Task: estimate the HSE06 result for the point defect Ru(Zn) in ZnTe in #216 (1 in 16) (remark: doubtful: it includes the strain energy of another functional's geometry).
Answer: substitution energy 2.78 eV

Q: What does PBEsol+D3(BJ) give for a freestanding sheet of Sn₂Se₃ in #166 (2 layers)?
A: The cleavage energy is 0.68 J/m².